Calculated properties

## Pb₂TiMnO₆ (P4/mmm)
PBE+U results
DOS within ~0.2 eV of E_F: 0.223 states/eV per atom
degree of spin polarisation around E_F: 55.14 %
largest on-site spin moment: 3.348 μ_B

## TaW₂CN₂ (P3m1)
DFT (PBE) results
DOS within ~0.2 eV of E_F: 0.338 states/eV per atom

## hexagonal Co₂Ge (P6₃/mmc)
DFT (PBEsol) results
DOS within ~0.2 eV of E_F: 1.119 states/eV per atom

## Sc3PbC (Pm-3m)
DFT (PBE) results
DOS within ~0.2 eV of E_F: 0.526 states/eV per atom
G_VRH: 77.39 GPa
VRH Young's modulus: 183.7 GPa
C11: 211.1 GPa
C12: 40.94 GPa
C44: 72.64 GPa